Computed values

## monoclinic Li2Ni3F8 [C2/m]
r2SCAN+U results
average Bader charge of Li: 0.92 e
average Bader charge of Ni: 1.48 e
average Bader charge of F: -0.78 e

## orthorhombic Ba2Cu2O5 [Pna2_1]
r²SCAN results
average Bader charge of Ba: 1.59 e
average Bader charge of Cu: 1.22 e
average Bader charge of O: -1.12 e

## orthorhombic YCu2In5 [Immm]
r²SCAN results
average Bader charge of Y: 1.65 e
average Bader charge of Cu: -0.59 e
average Bader charge of In: -0.10 e

## monoclinic Tl4AlF7 [C2/m]
r2SCAN+rVV10 results
average Bader charge of Tl: 0.83 e
average Bader charge of Al: 2.64 e
average Bader charge of F: -0.85 e

## tetragonal Mg8Ni [I4/mmm]
r²SCAN results
average Bader charge of Ni: -5.48 e

## CsNpNbO6 [Imma]
r2SCAN+U results
average Bader charge of Cs: 0.92 e
average Bader charge of Np: 2.89 e
average Bader charge of Nb: 2.92 e
average Bader charge of O: -1.12 e

## Sc3CuGa5 [P-62m]
r²SCAN results
average Bader charge of Sc: 1.49 e
average Bader charge of Cu: -0.76 e
average Bader charge of Ga: -0.74 e

## orthorhombic La3NbO4S3 [Pna2_1]
r²SCAN results
average Bader charge of La: 2.07 e
average Bader charge of Nb: 2.64 e
average Bader charge of O: -1.26 e
average Bader charge of S: -1.26 e

## tetragonal Sc3Ga4 [I4/mmm]
r²SCAN results
average Bader charge of Sc: 1.44 e
average Bader charge of Ga: -1.08 e

## Ca11AlBi9 [Iba2]
r2SCAN+rVV10 results
average Bader charge of Ca: 1.38 e
average Bader charge of Al: 1.02 e
average Bader charge of Bi: -1.80 e

## SrCa2 [Pmmn]
r²SCAN results
average Bader charge of Sr: 0.60 e
average Bader charge of Ca: -0.26 e

## RbU2O5F [P4/mmm]
r2SCAN+U results
average Bader charge of Rb: 0.84 e
average Bader charge of U: 2.91 e
average Bader charge of O: -1.18 e
average Bader charge of F: -0.75 e